First-principles data

[DFT (PBEsol)] tetragonal AlRu₂Nb (110) (P4/mmm, no. 123), film thickness 6.6 Å: density of states within about 0.2 eV of the Fermi level = 0.789 states/eV per atom
[DFT (PBE)] rhombohedral AlInAsSb (R3m, no. 160): density of states within about 0.2 eV of the Fermi level = 0.468 states/eV per atom
[HSE06 hybrid DFT] trigonal AlGaScN₃ (P3m1, no. 156), neutral v_Ga defect, simulation box of 24 atoms (remark: doubtful: the step to a band edge, which was taken from another method's bands, may not hold here): calculated gap between filled and empty levels = 0.000 eV
[DFT (PBE)] TaPO₅, thin (100)-oriented layer, roughly 10 angstroms thick, using the ordered phase's crystallographic axes: electron affinity = 4.98 eV
[PET-MAD-S 1.6 (machine-learned potential)] monoclinic Ti₅C₂N₃ (100) (C2/m, no. 12), film thickness 4.4 Å: surface energy = 4.42 J/m2
[DFT (PBEsol)] D023 ZrAl3 (I4/mmm), (100) surface, 6.0 Å film: surface energy = 1.88 J/m2
[r2SCAN meta-GGA] cubic GaV₄S₈ (001) (F4̄3m, no. 216), film thickness 9.6 Å: net magnetic moment = 0.38 μB/atom
[DFT-LDA] monoclinic Ni₃Pt₂ (C2/m, no. 12): volume = 12.1 Å³/atom